Calculated properties

At the GGA-PBEsol level, In4SiGeS2Te4 in Amm2 shows a volume of 25.4 Å³/atom.